{"formula": "GaIn7S4Se4", "sg": "No. 156", "case": "+1.5% isotropic strain within the (0001) plane", "xc": "evGW0@r2SCAN", "computed energy band gap [eV]": 1.3}